When orthorhombic SnSi4Ge3C2 (Imm2) is calculated with PBE, the mean interatomic distance between carbon and its 4 nearest neighbouring atoms is 2.056 angstrom.
We ran PBEsol on orthorhombic PbSiGeC (I212121) and found that its mean interatomic distance between carbon and its 4 nearest neighbouring atoms is 2.131 angstrom.
We ran r2SCAN on monoclinic ordered Si1.5Sn0.5C (Cm) and found that its mean interatomic distance between carbon and its 4 nearest neighbouring atoms is 1.930 angstrom.
We ran PBEsol on monoclinic GeCN2O (Cc) and found that its mean interatomic distance between carbon and its 4 nearest neighbouring atoms is 1.458 angstrom.
We ran PBE on Si10GeCSn8 (P1) and found that its mean interatomic distance between carbon and its 4 nearest neighbouring atoms is 2.138 angstrom.
When orthorhombic Si3Ge2C3 (Fmm2) is calculated with PBEsol, the mean interatomic distance between carbon and its 4 nearest neighbouring atoms is 1.986 angstrom.
We ran PBE on orthorhombic Sn2Si2Ge3C (Fmm2) and found that its mean interatomic distance between carbon and its 4 nearest neighbouring atoms is 2.104 angstrom.